{"formula": "Si₃N₄ (amorphous, surface F: 4.3 nm⁻², surface NH: 4.3 nm⁻²)", "case": "etch step (*N)SiF3 + HCl(g) → *NH + SiClF3(g) (HCl breaking the last Si-N back bond; once the site has reacted with 2 HF), four-coordinate Si site, Si-F = 1.57/1.57/1.58 Å and Si-N = 1.68 Å in the initial state, 1.68 Å bond dissociates, 1.16 nm² periodic cell", "xc": "r2SCAN+rVV10", "remark": "its edge-sharing tetrahedra may be unusually reactive; one patch of a glass that a learned potential made; one site of one small amorphous model; the reference surface relaxed to a lower form; the surface is metastable, as it has a lower form", "bond length d_N–H in the product for the bond formed in the reaction [Å]": 1.01}